DFT results

Q: What does DFT-r2SCAN give for Ba3PaTa5O18 (barium protactinium tantalum oxide) [P321, #150]?
A: The high-frequency relative permittivity is 3.72, the lowest zone-centre optical mode frequency is 48 cm-1 and the maximum zone-center phonon frequency with LO-TO splitting is 764 cm-1.